Compound, Space group, System, Functional, Remark, Isotropic ⁷³Ge hyperfine coupling a [MHz], Axial ⁷³Ge hyperfine coupling b (A∥ = a + 2b) [MHz]
alpha-quartz GeO2, P3121, "Al on Ge's site next to N on O's site, charge 0, spin 1, about C1 symmetry, nucleus: Ge with 3 O at 1.73 Å and 1 N at 1.88 Å, 1.88 Å from the atom with the most spin", PBEsol on HSE06 geometries, the isotropic part lacks core polarization, 14.5, 0.46
zinc-blende SiGe, F-43m, "B on Ge's site next to interstitial F, an ordered alloy, charge -1, spin 1/2, about Cs symmetry, nucleus: Ge with 1 F at 2.24 Å and 3 Si at 2.35 to 2.36 Å, with the most spin", HSE, this charge is never the stable one; probably depends on the cell's size; the isotropic part lacks core polarization, -64.2, -16.7
diamond-cubic Ge, Fd-3m, "substitutional sulfur complexed with substitutional bismuth (S_Ge–Bi_Ge), at the measured lattice, charge 0, spin 1/2, about Cs symmetry, nucleus: Ge with 4 Ge at 2.45 Å, 4.0 Å from the atom with the most spin, mean of 2 alike", r2SCAN on HSE06 geometries, this charge is never the stable one; sensitive to the k-mesh; the isotropic part lacks core polarization, -25.5, -1.82